Computed values

Formula, Symmetry, Case, Method, Result
IrSiTe, "P2₁/c, No. 14", -, GGA-PBEsol, hole mass (harmonic mean over directions) 0.343 m_e; shear modulus (Hill average) 88.31 GPa; Young's modulus (Hill average) 220.3 GPa; Poisson's ratio (Hill average) 0.247; longitudinal speed of sound in a polycrystal 5.121 km/s
InAl2N3, R3, "Cd substituting for Al (site 2 of 2), 1 in 8", Hartree-Fock, computed widest gap near the Fermi level 2.949 eV; computed gap between filled and empty levels 0.000 eV
V₁₀Co, "C2/m, No. 12", -, SevenNet-l3i5 (machine-learned potential), volume 13.2 Å³ per atom
PdAuAg₄, "C2/m, No. 12", "point defect V(Ag)× (next to 7 Ag, 2 Au and 3 Pd), 36-atom cell", GGA-PBEsol, density of states within about 0.4 eV of the Fermi level 0.286 states/eV per atom